Calculated properties

## O₂ on the Ru(101̄5) surface at a trimethylenemethane precoverage of 2.2 nm⁻², 1.35 nm² cell, tmm: trimethylenemethane
rev-vdW-DF2 results
remark: the layer rearranges into a lower form than its reference; an adsorbed state may be short-lived; it may split as it lands; the search may have missed a lower arrangement of the layer
minimum bond length from adsorbed-species oxygen to surface ruthenium: 1.90 Å
adsorbate O–O bond length: 1.47 Å